| formula | space group | case | method | remark | result |
|---|---|---|---|---|---|
| titanium gallium carbide (Ti2GaC) | R3m | (11-20) facet, film 9.1 angstroms in thickness | r2SCAN+SOC | - | density of states within about 0.2 eV of the Fermi energy 0.672 states/eV per atom |
| scandium palladium silicide (ScPdSi) | P-6m2 | (11-20) facet, film 6.3 angstroms in thickness | r²SCAN | doubtful: the cells may differ in a second way, such as a distortion that only some of them made, so their differences needn't come from the stated change | density of states within about 0.2 eV of the Fermi energy 0.523 states/eV per atom |
| Ti2Sn3SSe9 | Cm | 2D sheet, 1 ML | HSE06+D3(BJ) | - | density of states within about 0.2 eV of the Fermi energy 0.167 states/eV per atom |
| Fe4Co3Pd | I4/mmm | (100) surface, 3.8 Å film | PBEsol+SOC | - | density of states within about 0.2 eV of the Fermi energy 1.006 states/eV per atom; highest spin magnetic moment among all atomic sites 2.912 μ_B; maximum absolute local orbital moment 0.078 μ_B |
| intermetallic ScZrBi | - | slab cut parallel to the (001) plane, ~8 Å thick, indexed on the ordered crystal's axes, outermost Sc replaced by Li | HSE12s | - | density of states within about 0.2 eV of the Fermi energy 0.741 states/eV per atom |
| (110)-oriented intermetallic ScRhCoIn surface | F-43m | film 4.4 angstroms in thickness | r2SCAN+rVV10 | - | density of states within about 0.2 eV of the Fermi energy 0.841 states/eV per atom |
| (311)-oriented L12 YbAl3 surface | - | film 7.6 angstroms in thickness | PBEsol | - | density of states within about 0.2 eV of the Fermi energy 0.842 states/eV per atom |
| gold antimonide (Au3Sb2) | - | slab cut parallel to the (0001) plane, ca. 8 Å thick, outermost gold exchanged for platinum | HSE06 | - | density of states within about 0.2 eV of the Fermi energy 0.499 states/eV per atom |
| (10-10)-oriented intermetallic Y6Ga2Al surface | P-62m | film 20.2 angstroms in thickness | r²SCAN | - | density of states within about 0.2 eV of the Fermi energy 1.202 states/eV per atom |
| (101)-oriented Mo4BSi surface | P4/mcc | film 5.5 angstroms in thickness | PBEsol | - | density of states within about 0.2 eV of the Fermi energy 0.677 states/eV per atom |
| Ba2Ca7 | P-31m | (10-11) surface, 10.1 Å film | r2SCAN+D3(BJ) | - | density of states within about 0.2 eV of the Fermi energy 1.414 states/eV per atom |
| (11-20)-oriented intermetallic MgNi2In4 surface | R-3m | film 10.7 angstroms in thickness | r2SCAN+rVV10 | - | density of states within about 0.2 eV of the Fermi energy 0.487 states/eV per atom |
| (0001)-oriented intermetallic Au2In3 surface | P6_3/mmc | film 13.2 angstroms in thickness | r²SCAN | doubtful | density of states within about 0.2 eV of the Fermi energy 0.372 states/eV per atom |
| (001)-oriented intermetallic Mg2LaY2 surface | Cmcm | film 5.5 angstroms in thickness | HSE06 | - | density of states within about 0.2 eV of the Fermi energy 0.880 states/eV per atom |
| intermetallic Pd2Au6Al | - | slab cut parallel to the (100) plane, ~14 Å thick, indexed on the ordered crystal's axes, outermost Au replaced by Cu | vdW-DF3-opt2 | - | density of states within about 0.2 eV of the Fermi energy 0.335 states/eV per atom |
| (001)-oriented intermetallic CoNi2 surface | Immm | film 14.7 angstroms in thickness | HISS | doubtful: the cells may be in different spin or electronic states, so their differences needn't come from the stated change | density of states within about 0.2 eV of the Fermi energy 0.282 states/eV per atom; spin polarisation in the vicinity of the Fermi level -18.41 %; highest spin magnetic moment among all atomic sites 2.225 μ_B |
| (001)-oriented intermetallic YNi2Zn surface | Pmma | film 13.0 angstroms in thickness | HSE06 | - | density of states within about 0.2 eV of the Fermi energy 0.430 states/eV per atom |
| CuO2 | R-3m | sheet, 4 layers | rev-vdW-DF2 | - | density of states within about 0.2 eV of the Fermi energy 1.077 states/eV per atom |
| cobalt selenide (CoSe2) | Fd-3m | (001) facet, film 9.6 angstroms in thickness | r²SCAN | - | density of states within about 0.2 eV of the Fermi energy 0.740 states/eV per atom |
| SiC | Cm | - | WC | - | density of states within about 0.2 eV of the Fermi energy 0.145 states/eV per atom |
| BaRuIrGe2 | I-4m2 | (100) surface, 12.8 Å film | TASK | - | density of states within about 0.2 eV of the Fermi energy 0.381 states/eV per atom |
| tantalum molybdenum nitride (TaMoN2) | P-6m2 | (11-20) facet, film 4.3 angstroms in thickness | optB88-vdW | - | density of states within about 0.2 eV of the Fermi energy 0.535 states/eV per atom |
| tantalum niobium carbide (TaNb2C3) | P4/nmm | (100) facet, film 7.9 angstroms in thickness | PBEsol | doubtful | density of states within about 0.2 eV of the Fermi energy 0.456 states/eV per atom |
| (100)-oriented intermetallic CuAl8 surface | I4/mmm | film 8.4 angstroms in thickness | r²SCAN | - | density of states within about 0.2 eV of the Fermi energy 0.312 states/eV per atom |